The removal of one surface atom as GeCl4(g) on clean (110) surface of rutile-phase GeO2 following HCl adsorption to a coverage of 5.6 molecules/nm² (1.07 nm² supercell) was studied in RPBE//r2SCAN+rVV10 (remark: not checked against measurements; an upper bound; sensitive to the slab's thickness), where its E_rem, lowest value among the sites found, any ligands sourced from the surface equals -1.00 eV.
Within PBEsol on r2SCAN geometries, N on Si's site at the coherent twin boundary on (111) in Si [Fd-3m] (charge 0, with its carrier, as in a heavily doped crystal) (remark: not checked against measurements) is found to have a segregation energy at the site closest to the fault plane (negative = bound) of -0.007 eV and a segregation energy at the lowest-energy site near the fault (negative = bound) of -0.078 eV.
Within DFT-r2SCAN, oxygen-vacancy–fluorine complex near the interface of an amorphous HfO2 film on amorphous Al2O3 (within non-crystalline HfO2, 5.5 Å from interface no. 1) (remark: one site in one model; a lower structure may be missing; includes a wider rearrangement of the stack; not checked against measurements) is found to have a binding energy relative to interstitial F 5.2 Å into amorphous HfO2, bound positive, Fermi level at the amorphous HfO2 valence band edge of 1.03 eV and an Eb (positive if bound) vs. interstitial F 5.2 Å into amorphous HfO2, EF at mid-gap of amorphous HfO2 of 1.03 eV.
Within PBEsol ΔSCF on r2SCAN geometries, Cu incorporated on the Mg sublattice in magnesium monoxide (charge -1, atom: Mg with 6 O at 2.00 to 2.11 Å, 4.2 Å from the defect) (remark: such values missed their lab check, which had only other elements; the frozen core may make Mg's shifts 10 to 20% too large) is found to have a Mg 2p binding energy shift with respect to the pristine bulk of -0.55 eV.
SiH3N(CH3)2* ⟶ N(CH3)2* + SiH3* on Co/Si-terminated CoSi(100) with an iPr-amd areal density of 1.3 per nm² (1.56 nm² cell, iPr-amd: N,N'-diisopropylacetamidinate) was studied in r2SCAN+rVV10//rev-vdW-DF2 (remark: the same calculation in rev-vdW-DF2 missed its lab check on clean surfaces' barriers; the program warned about an electronic state; only an estimate, as no saddle converged; the slab's lower magnetic state isn't used), where its ETS − E(gas-phase reactant) equals -0.24 eV.
the gas-phase protolysis TaHI4 + H2 → TaH2I3 + HI was studied in ωB97M-V//ωB97X-D3(BJ), where its Eckart tunneling correction factor for the highest transition state at 100 °C equals 1.2, its Eckart tunneling correction factor for the highest transition state at 200 °C equals 1.1, its Eckart tunneling correction factor for the highest transition state at 300 °C equals 1.1 and its Eckart tunneling correction factor for the highest transition state at 400 °C equals 1.1.
Beryllium interstitial at the B-core 30-degree Shockley partial in boron monoarsenide [No. 216] (Burgers vector 1/6⟨112⟩, line along ⟨110⟩, glide plane (111), core structure: glide set, with its core atoms paired along the line, one defect per 13.5 Å of line) was studied in DFT-r2SCAN, where its shortest interatomic distance to Be at the core in charge state 0 equals 2.15 angstrom, its Loewdin partial charge of the beryllium atom at the dislocation core, for overall defect charge 0 equals 1.38 e, its core-centre distance of the minimum-energy site, charge 0 equals 3.0 angstrom and its excess Voronoi volume of its most stable site in the clean dislocation core, for charge state 0 equals 3.0 %.
Within LAK on r2SCAN geometries, an O atom (neighbours Ga at 1.80 Å (which has 3 O), Ga at 1.91 Å (4 O), Zn at 1.96 Å (4 O); 4.36 Å from the defect) at an O vacancy holding one H (charge 0; as H on metal; the missing O was bonded to 2 In and 2 Zn; nearest metals In at 2.0 Å, Zn at 2.2 Å, Zn at 2.2 Å, In at 2.2 Å and Ga at 2.7 Å) in a-InGaZnO4 at a low density of 5.24 g/cm³ (remark: a learned potential made the glass; it may ionize in a larger cell; this form is never the stable one in HSE06) is found to have a s-projected atomic spin population (PAW sphere) of 0.006 electrons and an on-site p spin magnetisation within the PAW radius of 0.075 electrons.
Within transition-state theory on RPBE with r2SCAN+rVV10's prefactor, a single Ti adatom on Al(100) (remark: the same calculation in r2SCAN+rVV10 missed its lab check on barriers; functionals disagree on its spin) is found to have a jump rate per path along the easiest diffusion direction at 25 °C of 0.20 s⁻¹, a jump rate per path along the easiest diffusion direction at 100 °C of 96 s⁻¹, a jump rate per path along the easiest diffusion direction at 250 °C of 110000 s⁻¹ and a jump rate per path along the easiest diffusion direction at 400 °C of 5.3e+06 s⁻¹.
Al(N(CH3)2)3I adsorbed on Al/Cu-terminated θ-CuAl2(101) was studied in optB88-vdW//rev-vdW-DF2 (remark: the same calculation in rev-vdW-DF2 missed its lab check), where its E_form (ref. Al(s), CH4(g), NH3(g), HI(g), H2(g)) equals 0.71 eV.
Within HSE06 ΔSCF on r2SCAN+rVV10 geometries, a C atom (in C12H14O3Y; bonded to 3 C and Y; C-C 1.41 to 1.50 Å, C-Y 2.69 Å) of the adsorbed product of the step O-Y(MeCp)2* + O3 → O-Y(MeCp)(MeCpO3)* (earlier: Y(MeCp)3 binds at O-H and loses MeCp as MeCpH) on hydroxylated α-cristobalite SiO2(101) (single silanols, 4.9 OH/nm²) (adsorbate coverage of 0.61 per nm²) (remark: its lab check passed, but had no case like this; the product may have lower forms) is found to have a C 1s core-level binding energy (CLBE, from the surface's pre-adsorption vacuum level, aligned to one measured peak) of 289.64 eV.
Within harmonic transition-state theory on optB88-vdW//rev-vdW-DF2, N2H4* → NH2NH* + H* on Mo(110) precovered with 1.7 C6H6/nm² (supercell area of 1.75 nm²) (remark: the same calculation in rev-vdW-DF2 missed its lab check on clean surfaces' barriers) is found to have a log10 of the forward rate constant in s⁻¹ at 200 °C of 8.4, a log10 of the forward rate constant in s⁻¹ at 300 °C of 9.2, a log10 of the forward rate constant in s⁻¹ at 400 °C of 9.7 and a log10 of the reverse rate constant in s⁻¹ at 300 °C, per site at unit coverages of -2.9.